| Crystal | System | Theory | Remark | Result |
|---|---|---|---|---|
| N_O in amorphous Ga-Zn oxide (Ga:Zn = 1:1) | at an O site originally bonded to Ga at 1.89 Å, Zn at 1.94 Å, Zn at 1.97 Å, Zn at 2.05 Å | HSE06 hybrid DFT | a learned potential made the glass; not checked against measurements, and a related check on crystals missed; one site in one model | ΔE_rxn of O vacancy filling (½N₂ reference, charge 0 → -1, EF = EC, negative when favored) -0.59 eV; ΔE_rxn of O vacancy filling (½N₂ reference, charge +2 → -1, EF = EC, negative when favored) -2.46 eV |
| amorphous InGaZnO4 | Zn atom (bonded to 5 O; 3.68 Å from the defect) at interstitial H (charge -1; as H on metal; nearest metals Zn at 1.7 Å, Zn at 1.8 Å, In at 2.2 Å, Zn at 2.5 Å and In at 3.2 Å) | LAK on r2SCAN geometries | such values missed their lab check; a learned potential made the glass; usually not the lowest form at this charge | ⁶⁷Zn quadrupole coupling constant (C_Q) -18.2 MHz |